{"compound": "(010)-oriented Ca5As4P4 surface", "space_group": "C2/m", "system": "terminated by Ca over CaAs2", "method": "r2SCAN meta-GGA", "isotropic surface stress f (tensile positive) [N/m]": 0.3}